DFT results

rev-vdW-DF2 run on monoclinic Mo3TaSe4Te4 [Pm] finished: V/N = 23.4 Å³ per atom
PET-MAD-S 1.6 (machine-learned potential) run on Sc2PSe [Pmmn] finished: V/N = 19.6 Å³ per atom